{"formula": "Sc3S4", "sg": "Cmmm, #65", "xc": "anisotropic Eliashberg theory in r2SCAN", "superconducting temperature by anisotropic Eliashberg theory in r2SCAN [K]": 0.2}
{"formula": "NaTi2SbO6(01-12) surface", "sg": "R3, #146", "xc": "r2SCAN meta-GGA", "remark": "may be polar", "surface energy [J/m²]": 1.2}